{"formula": "Hf2CoCuSn2", "sg": "P-4m2", "xc": "r²SCAN", "shear modulus [GPa]": 80, "Young's modulus [GPa]": 200}
{"formula": "MgMnS2", "sg": "Pmn21", "xc": "r2SCAN+rVV10", "shear modulus [GPa]": 15, "Young's modulus [GPa]": 39}
{"formula": "Ca₂Ni₃O₈", "sg": "C2/m", "xc": "r2SCAN+U+rVV10", "shear modulus [GPa]": 60, "Young's modulus [GPa]": 160}
{"formula": "ordered Mg₀.₂₅Zn₀.₇₅Sb", "sg": "Pc", "xc": "r2SCAN+rVV10", "shear modulus [GPa]": 28, "Young's modulus [GPa]": 72}
{"formula": "CsHo2Te3", "sg": "P63/mmc", "xc": "r²SCAN", "shear modulus [GPa]": 21, "Young's modulus [GPa]": 54}
{"formula": "AgTa₃O₈", "sg": "P1̄", "xc": "PBEsol", "shear modulus [GPa]": 44, "Young's modulus [GPa]": 120}
{"formula": "2H-WS₂", "sg": "P6₃/mmc", "xc": "r2SCAN+rVV10", "shear modulus [GPa]": 35, "Young's modulus [GPa]": 87, "experiment": "WS2 (P63/mmc): Young's modulus 302.4 GPa (monolayer)"}
{"formula": "NiTa2O6", "sg": "Pbcn", "xc": "r2SCAN+U", "shear modulus [GPa]": 84, "Young's modulus [GPa]": 216}
{"formula": "Al2Si7C7N2", "sg": "Pmn21", "xc": "r²SCAN", "shear modulus [GPa]": 183, "Young's modulus [GPa]": 431}
{"formula": "La₃Ga₂AlCr₂O₁₂", "sg": "I4₁/acd", "xc": "r²SCAN", "shear modulus [GPa]": 80, "Young's modulus [GPa]": 207}
{"formula": "Y₅As₄Se", "sg": "I4/m", "xc": "r²SCAN", "shear modulus [GPa]": 58, "Young's modulus [GPa]": 140}
{"formula": "ScBeB4", "sg": "Cmmm", "xc": "r²SCAN", "shear modulus [GPa]": 160, "Young's modulus [GPa]": 377}
{"formula": "BaRh₂Ge₂", "sg": "I4/mmm", "xc": "PBEsol", "shear modulus [GPa]": 46, "Young's modulus [GPa]": 115}
{"formula": "AgAlTe₂", "sg": "P4̄m2", "xc": "r2SCAN+rVV10", "shear modulus [GPa]": 16, "Young's modulus [GPa]": 43}
{"formula": "Tl₂MgTe₂", "sg": "P3̄m1", "xc": "r2SCAN+rVV10", "shear modulus [GPa]": 15, "Young's modulus [GPa]": 37}
{"formula": "Tl₂CdSnTe₄", "sg": "I4̄2m", "xc": "r²SCAN", "shear modulus [GPa]": 12, "Young's modulus [GPa]": 31}